DFT results

Compound, Symmetry, Case, Method, Remark, Photon energy at α = 1 × 10⁴ cm⁻¹ [eV]
MgInGaO4, "R3m, rhombohedral", "gap: HSE06, wavelength: 589, thickness: 500", "r2SCAN with independent particles and HSE06's gap, where absorption reaches 1 per μm", "by direct transitions alone, 0.19 eV above the indirect gap", 3.94
BiZn2FeTi2(PO4)6, "R3, rhombohedral", "gap: own, wavelength: 589, thickness: 500", "r2SCAN+U with independent particles and r2SCAN+U's gap, where absorption reaches 1 per μm", "by direct transitions alone, 0.07 eV above the indirect gap", 2.29